r2SCAN+rVV10 run on surface-hydroxylated α-Al2O3(0001) with bridge-bonded OH at an areal density of 15.3 nm⁻², gain peak (mostly the antisymmetric C-H stretch of CH3 bonded to C) in the infrared difference spectrum (after less before, reacting groups only, field normal to the surface, 20 cm-1 line width) of the step O-H* + Si(nPr)Cl3 → O-Si(nPr)Cl2* + HCl, simulation cell of 1.4 nm² (remark: not checked against measurements; the product may have lower forms) finished: infrared intensity gained (per cell, as that of one line of the same height) = 11 km/mol
r2SCAN+rVV10 run on NF3 adsorbed on Si0.5Ge0.5(100) with OH on the Si and H on the Ge of each dimer, on alternate sides of the row, adsorbed without dissociation, 0.82/nm² (remark: one random arrangement of the alloy; at best metastable, as a reacted form is lower in r2SCAN+rVV10) finished: shortest hydrogen bond (O-H···F, from the surface's H to the acceptor) = 2.16 Å, largest change in F-N bond length on adsorption = 0.029 Å
HSE06 ΔSCF on r2SCAN+rVV10 geometries run on hydroxylated hexagonal La2O3(0001) with a surface OH concentration of 10.0 × 10¹⁴ cm⁻², surface O atom (bonded to H and 2 La, and to Zr of the adsorbate; donating an H bond to O; 0.1 Å above the adsorbate-free surface's top heavy atom) beside the adsorbed product of the step O-H* + Zr(NEtMe)4 → O-Zr(NEtMe)3* + HNEtMe, at a coverage of 0.83/nm² (remark: its lab check passed, but had no case like this; one of several forms of this termination; the surface is metastable, as it has a lower form; the product may have lower forms; a little less sure, as it converged slowly) finished: core-level O 1s binding energy (from the vacuum level of the adsorbate-free surface, calibrated to one measured line) = 534.63 eV
PBEsol ΔSCF on r2SCAN+rVV10 geometries run on bare GaN(10-10), surface Ga atom (bonded to 3 N, and to N of the adsorbate; level with the adsorbate-free surface's top heavy atom) beside intact adsorbed NH3, coverage 1.01 per nm² (remark: its lab check passed, but had no case like this; its calibration, in a metal, may not carry over) finished: core-level Ga 2p3/2 binding energy (from the vacuum level of the adsorbate-free surface, calibrated to one measured line) = 1121.84 eV
optB88-vdW//rev-vdW-DF2 run on reaction Ni(EtCp)2* → Ni(EtCp)* + (EtCp)* on Ni/Si-terminated NiSi(010) (axes b < a < c) (remark: this method puts whole depositions too far uphill) finished: reaction energy (each species adsorbed separately) = -2.29 eV
r2SCAN+rVV10 run on amorphous SiBCN with 8% H (modelled as Si28B24N54C8H10), reaction B-N + CH3OH → B-OCH3 + H-N of one molecule with one B-N bond, at one 1.47 Å bond picked for a low product, with the attacked B bonded to 3 N, and the leaving N to 3 B at angles of 96° and 118° to the bond (remark: the glass is a bond-switching model; this glass's gap and easiest reactions may be those of defects) finished: calculated gap of the cell at Γ (before the molecule comes) = 2.67 eV
DFT-r2SCAN run on interstitial hydrogen close to the interface of m-ZrO2(001) with amorphous SiO2, depth of 1.5 Å in amorphous SiO2 from interface 1, 1 O neighbor(s) in charge state +1, 1 Si neighbor(s) in charge state -1 (remark: one site in one model; one charge is only metastable; includes a wider rearrangement of the stack; the H stays a proton, with its electrons on the stack's own atoms; not converged with the cell's size; its depth differs with its charge; the same calculation in HSE06 missed its lab check) finished: transition level above valence band of monoclinic ZrO2 (+1/0) = 4.45 eV
r2SCAN ΔSCF on r2SCAN+rVV10 geometries run on OH-terminated amorphous HfO2 (6.7 OH nm⁻²), surface O atom (bonded to 2 Hf, and to Ga of the adsorbate; 1.7 Å below the adsorbate-free surface's top heavy atom) beside intact adsorbed GaCl3, at a coverage of 0.84/nm² (remark: its lab check passed, but had no case like this; one small patch, and a learned potential made the glass; a bond of the surface opens) finished: core-level O 1s binding energy (from the vacuum level of the adsorbate-free surface, calibrated to one measured line) = 535.21 eV, core-level O 1s binding-energy shift (relative to the substrate's own line) = 0.86 eV, initial-state part of the O 1s shift (relative to the substrate's own line) = 0.67 eV, final-state (screening) part of the O 1s shift (relative to the substrate's own line) = 0.19 eV